Calculated properties

At the HSE06 hybrid DFT level, a neutral Mn vacancy defect in TiNiSi-type MnNiGe (24-atom cell, from the pure elements) (remark: doubtful: it includes the strain energy of another functional's geometry) shows a defect formation energy of 1.2 eV.
According to HSE06 hybrid DFT, a neutral Au vacancy defect in Nb$_7$Au (P4/mmm, no. 123) (32-atom cell) has a density of states within about 0.4 eV of the Fermi level of 0.772 states/eV per atom.
At the DFT-LDA level, ordered MgTe$_{0.25}$Se$_{0.75}$ (Pm-3m, no. 221) shows an onset of strong absorption (10 per μm) of 3.040 eV, a reflectance at 589 nm of 26.67 %, a refractive index at 589 nm of 3.135, an extinction coefficient at 589 nm of 0.031, a refractive index at 193 nm of 2.125 and an extinction coefficient at 193 nm of 2.589.
At the DFT-LDA level, Ti2V2Ir (I4/mmm) shows a theoretical band gap of 0.0 eV.
At the r2SCAN meta-GGA level, a neutral Ni vacancy in WPt2Ni2 (C2/m) (30-atom cell) shows a density of states within about 0.4 eV of the Fermi level of 0.800 states/eV per atom.
At the DFT (PBEsol) level, Li$_2$PbGeCl$_6$ (R3, no. 146) shows a mean electron mass of 1.16 m_e.
According to BEEF-vdW, a neutral N interstitial defect in Nb$_5$B$_2$As (Fmmm, no. 69) (32-atom cell, from the pure elements) (remark: doubtful: it includes the strain energy of another functional's geometry) has a defect formation energy of 0.0 eV.
At the DFT (PBEsol) level, the (010) surface of Ba2Al (C2/m) (6.8 Å film) shows a work function of 2.3 eV.
At the PET-OMat-S (machine-learned potential) level, CaY$_3$ (P-6m2, no. 187) shows a volume of 35 Å³/atom.
At the DFT (PBEsol) level, the (001) surface of ScNiP (Pnma, no. 62) (7.0 Å film) shows a density of states within about 0.2 eV of the Fermi level of 0.665 states/eV per atom.
According to HSE06 hybrid DFT, the (010) surface of Rb$_2$PdO$_2$ (Immm, no. 71) (9.2 Å film) has a surface energy of 0.9 J/m2.
According to DFT (PBEsol), the (100) surface of BaZn2Si2 (I4/mmm) (6.7 Å film) has a surface energy of 0.9 J/m2.